| Compound | Space group | Case | Theory | Remark | Result | measured |
|---|---|---|---|---|---|---|
| Ba2Pt5Au5 | #47 | point defect Pd_Au (6-fold site), site fraction 1/10 | HSE06 | doubtful: it includes the strain energy of another functional's geometry | substitutional energy 0.13 eV | - |
| CaIr2Sn2 | #67 | point defect Zr_Ca, site fraction 1/6 | r2SCAN+SOC | - | near-Fermi-level density of states (DOS, window half-width ≈ 0.4 eV) 0.412 states/eV per atom | - |
| Hf3TaSe8 | P-3m1 | neutral Hf vacancy (site 2 of 2), 36-atom cell, from the pure elements | rVV10 | - | formation energy E_f 6.61 eV | - |
| Ca4Pd3PtIn2 | #1 | - | r2SCAN | - | atomic volume 22.8 Å3/atom | - |
| ordered Sr0.75Ca0.25O | #221 | - | SCAN+rVV10 | - | formation energy from the elements -3.11 eV atom⁻¹ | - |
| ordered NiZr0.25Ti0.75 | #139 | - | r2SCAN | doubtful: the cell and its end members may not have kept one structure | E_mix (ref. NiTi and NiZr, both I4/mmm) 18.84 meV per atom | - |
| Sn3S4Se2 | #12 | freestanding sheet, thickness 1 layer | rev-vdW-DF2 | - | calculated direct gap E_g,dir 0.912 eV | - |
| ordered K0.5Na0.5TlO | #8 | - | HSE06 | - | atomic volume 22.5 Å3/atom | - |
| (010) ZnTe surface | #59 | 13.2 Å thick | HSEsol | - | IP 5.58 eV | ZnTe (F-43m): ionisation energy 5.79 eV |
| YSiO | R-3m | (11-20) surface, 5.6 Å film | HSE06 | - | calculated direct gap E_g,dir 0.418 eV | - |
| chalcopyrite BeGeAs2 | - | point defect Se_As, site fraction 1/20 | MS0 | doubtful: it includes the strain energy of another functional's geometry | substitutional energy 0.79 eV | - |
| BiAs3S6 | #11 | - | PET-OMAD-S+D3(BJ) (machine-learned potential) | - | shear modulus (VRH average) 20.17 GPa; Hill-averaged Young's modulus 52.72 GPa; Poisson's ratio from the Hill-averaged bulk and shear moduli 0.307 | - |